First-principles data

In4Ga3Sb7 in Imm2, #44, Va_Ga^{0} (site 2 of 3), 28-atom cell, chemical potentials of the pure elements by GGA-PBEsol (remark: doubtful) -> E_form 2.04 eV
Mg6MnGa2 in P-62m, (10-10) surface, 6.9 Å film by MS1 (remark: not the ground state; doubtful: it includes the strain energy of another functional's geometry) -> surface energy per unit area 0.76 J m-2
BaHOI in Pnma, Y substituting for Ba, 1 in 8 by SOGGA -> total magnetization of the cell 0.928 Bohr magnetons
ordered Zr0.75Ti0.25Se2 in R-3m, #166 by HSE06+D3 -> calculated E_g 0.64 eV
SnGeTe3S in P1 by PBEsol+D3 (remark: doubtful: the cell and its end members may not have kept one structure) -> alloy formation enthalpy from the I-4 parent compounds SnGeS4 and SnGeTe4 2.526 meV per atom
LaPtPdIn in P6_3mc, #186 by optB86b-vdW (remark: doubtful: it includes the strain energy of another functional's geometry) -> enthalpy of formation -0.87 eV/atom
MgZn6S7 in R3m, #160, As_S (site 7 of 7), 1 out of 21 by r2SCAN meta-GGA -> substitution energy 3.56 eV
CaBe2N2(100) surface in I4/mcm, #140, thickness t = 5.5 Å by HSE06 hybrid DFT -> electron affinity χ 2.46 eV
Au4Cu2Zn3(010) surface in C2/m, #12, thickness t = 3.8 Å by r2SCAN meta-GGA -> work function φ 4.55 eV
CrPdP, (10-10)-oriented film, thickness of about 11 Å, with substitution of the outermost Cr by Mn by r2SCAN meta-GGA -> calculated E_g 0.00 eV
Pt8GaCu7 in P2/m, far pair by HSE06 hybrid DFT -> density of states within about 0.4 eV of the Fermi energy 0.335 states/eV per atom
Ru3Ga2Al(100) surface in Cmmm, #65, thickness t = 8.4 Å by r2SCAN+SOC (remark: doubtful: it includes the strain energy of another functional's geometry) -> surface energy per unit area 2.09 J m-2
Pt4Ni3Sn(100) surface in I4/mmm, #139, thickness t = 9.7 Å by GGA-PBEsol -> surface energy per unit area 2.08 J m-2
Pt5Al in P4/mmm, (110) surface, 3.9 Å film by r2SCAN meta-GGA -> work function φ 5.46 eV
NiAs-type niobium monosulfide, Sb_Nb, 1 out of 24 by r2SCAN meta-GGA -> cell parameter a 3.316 Å, lattice parameter c 6.676 Å, average distance from the dopant site to its 6 nearest neighbors 2.660 Å, volume change per atom 1.834 %
Cd2Zn3Se2Te3 in Cm by N12-SX -> calculated E_g^dir 1.750 eV
ZnSiO3 in Ibam by r2SCAN meta-GGA -> cell parameter a 9.358 Å, unit-cell edge length b 10.86 Å, lattice parameter c 5.475 Å
RuNi2Cu2Al5(110) surface in P4/mmm, #123, thickness t = 6.3 Å by HSE06 hybrid DFT (remark: doubtful: it includes the strain energy of another functional's geometry) -> surface energy per unit area 1.67 J m-2
technetium tribromide (TcBr3) in Pmmn, #59, Va_Br^{0} (site 3 of 4), 32-atom supercell by rVV10 -> density of states within about 0.4 eV of the Fermi energy 0.960 states/eV per atom
InGa6P2As5 in Imm2, #44, Al_Ga (site 5 of 6), 1 out of 12 by GGA-PBEsol -> calculated largest spacing between adjacent energy levels near the Fermi level 0.543 eV, calculated HOMO-LUMO gap 0.543 eV
TiPt2SSe5 in P3m1, I substituting for S, 1 in 4 by r2SCAN meta-GGA -> density of states within about 0.4 eV of the Fermi energy 0.356 states/eV per atom
Nb5MoC3N3 in P3m1 by r2SCAN meta-GGA -> cell parameter a 3.003 Å, lattice parameter c 16.52 Å
Bi5SbS4Te5 in Cm, sheet, 1 layer by r2SCAN+D3(BJ) -> effective mass of electrons 0.14 mₑ
Pd3AsSe(001) surface in C2/m, #12, thickness t = 12.8 Å by GGA-PBEsol -> work function φ 4.86 eV
potassium hexabromoiridate(IV) (K2IrBr6) in Fm-3m, #225, K_i^{0}, 36-atom supercell by HSE12s -> density of states within about 0.4 eV of the Fermi energy 0.602 states/eV per atom
Au4In3Sb3(11-20) surface in P3m1, #156, thickness t = 9.1 Å by BEEF-vdW -> density of states within about 0.2 eV of the Fermi energy 0.408 states/eV per atom
Rh3Cu in C2/m, #12, Va_Rh^{0} (site 2 of 3), 32-atom supercell by GGA-PBEsol -> density of states within about 0.4 eV of the Fermi energy 1.470 states/eV per atom
TaMo8(110) surface in I4/mmm, #139, thickness t = 13.3 Å by HSE06 hybrid DFT -> calculated E_g 0.00 eV
α-SrSiO3 in C2/c, H substituting for O (site 4 of 5), 1 in 18 by r2SCAN meta-GGA -> substitution energy 7.36 eV
half-Heusler ThRhSb(110) surface, thickness t = 9.4 Å by HSEsol -> calculated E_g^dir 0.766 eV
ZrNi12 in I4/mmm, #139, Zr_Ni^{0} (10-fold site), 26-atom supercell by GGA-PBEsol -> density of states within about 0.4 eV of the Fermi energy 1.482 states/eV per atom, spin polarisation near the Fermi level -20.37 %, total magnetization of the cell 4.332 Bohr magnetons, largest on-site spin moment 0.331 Bohr magnetons
Ge3C4 in Cm, #8 by vdW-DF3-opt2 -> density of states within about 0.4 eV of the Fermi energy 0.168 states/eV per atom